In the lab, Ta (bcc, Im-3m) shows a mean surface energy of 2.8 J/m². At the PET-OMat-S (machine-learned potential) level, a (001)-oriented surface of cubic Ta (elemental tantalum) (Im3̄m) (slab thickness = 13.3 Å) shows an E_surf of 2.50 J/m2.
According to GGA-PBEsol, a (100)-oriented surface of monoclinic ordered Hf₀.₅Zr₀.₅O₂ (P2₁) (slab thickness = 5.1 Å) (remark: doubtful: it includes the strain energy of another functional's geometry) has an E_surf of 1.53 J/m2.
According to MACE-MPA-0 (machine-learned potential), the (10-10) surface of wurtzite ZnO (P63mc) (8.4 Å film) has an E_surf of 0.88 J/m2.
At the GGA-PBEsol level, a (101̄0)-oriented surface of hexagonal MnSe (manganese monoselenide) (P6₃/mmc) (slab thickness = 9.8 Å) (remark: not the ground state) shows an E_surf of 0.61 J/m2.
According to DFT-LDA, a (112̄0)-oriented surface of rhombohedral SnGeSSe (R3m) (slab thickness = 4.0 Å) (remark: doubtful: it includes the strain energy of another functional's geometry) has an E_surf of 0.32 J/m2.
Experimentally, Au (Fm-3m) has a mean surface energy of 1.35 J/m² (solid-vapor). At the DFT-LDA level, a (111)-oriented surface of fcc gold (slab thickness = 21.6 Å) (remark: doubtful: it includes the strain energy of another functional's geometry) shows an E_surf of 1.26 J/m2.
According to PBEsol+D3(BJ), a (100)-oriented surface of monoclinic Te₅Se (P2) (slab thickness = 11.6 Å) (remark: doubtful: it includes the strain energy of another functional's geometry) has an E_surf of 0.91 J/m2.
According to GGA-PBE, a (111)-oriented surface of L12 PtCu₃ (slab thickness = 4.3 Å) has an E_surf of 1.41 J/m2.
According to PW91, a (112̄0)-oriented surface of trigonal ordered Mg₀.₅Zn₀.₅Te (P3m1) (slab thickness = 6.7 Å) (remark: doubtful: it includes the strain energy of another functional's geometry) has an E_surf of 0.31 J/m2.
At the revPBE level, the (001) surface of HfTiO4 (P2/c) (10.2 Å film) (remark: doubtful: it includes the strain energy of another functional's geometry) shows an E_surf of 0.96 J/m2.
At the optB88-vdW level, a (112̄0)-oriented surface of rhombohedral YAlO₃ (yttrium monoaluminate) (R3̄c) (slab thickness = 10.5 Å) (remark: doubtful: it includes the strain energy of another functional's geometry) shows an E_surf of 1.67 J/m2.
At the PET-OMat-S (machine-learned potential) level, a (110)-oriented surface of orthorhombic PdNiGe₂ (Pmm2) (slab thickness = 9.7 Å) shows an E_surf of 0.61 J/m2.
At the GGA-PBE level, a (100)-oriented surface of monoclinic ordered Hf₀.₆Ti₀.₄N (C2/m) (slab thickness = 4.5 Å) shows an E_surf of 2.41 J/m2.
According to PBE+D4, a (001)-oriented surface of D0a Cu₃Al (slab thickness = 9.0 Å) (remark: doubtful: it includes the strain energy of another functional's geometry) has an E_surf of 1.88 J/m2.
According to GGA-PBE, a (101̄0)-oriented surface of trigonal HfZr₂N₃ (P3̄m1) (slab thickness = 5.6 Å) has an E_surf of 2.45 J/m2.
At the PET-OMat-S (machine-learned potential) level, a (001)-oriented surface of orthorhombic CsAgCl₂ (Cmcm) (slab thickness = 5.8 Å) shows an E_surf of 0.10 J/m2.
At the DFT-LDA level, a (110)-oriented surface of L10 NiCu (slab thickness = 10.5 Å) (remark: doubtful: it includes the strain energy of another functional's geometry) shows an E_surf of 2.50 J/m2.
At the GGA-PBE level, the (100) surface of NbWMo (Fmm2) (6.3 Å film) (remark: doubtful: it includes the strain energy of another functional's geometry) shows an E_surf of 3.55 J/m2.
According to PET-OMat-S (machine-learned potential), a (112̄0)-oriented surface of hexagonal TiSiC₂ (P6₃mc) (slab thickness = 7.9 Å) has an E_surf of 1.65 J/m2.
In experiments on Pd (fcc, Fm-3m), the mean surface energy is 2.1 J/m². According to PET-MAD-S 1.6 (machine-learned potential), a (001)-oriented surface of face-centered cubic palladium (slab thickness = 17.4 Å) has an E_surf of 1.74 J/m2.
At the GGA-PBE level, a (100)-oriented surface of tetragonal Cr₃GeN (P4̄2₁m) (slab thickness = 10.6 Å) (remark: doubtful) shows an E_surf of 2.13 J/m2.
At the r2SCAN meta-GGA level, a (001)-oriented surface of ZrSi2-type hafnium digermanide (slab thickness = 7.4 Å) (remark: doubtful: it includes the strain energy of another functional's geometry) shows an E_surf of 1.17 J/m2.
According to PW91, a (111)-oriented surface of cubic LaB₆ (lanthanum hexaboride) (Pm3̄m) (slab thickness = 9.5 Å) (remark: doubtful: it includes the strain energy of another functional's geometry) has an E_surf of 1.52 J/m2.
According to GGA-PBE, the (001) surface of PtSn4 (Ccce) (9.6 Å film) (remark: doubtful: it includes the strain energy of another functional's geometry) has an E_surf of 0.69 J/m2.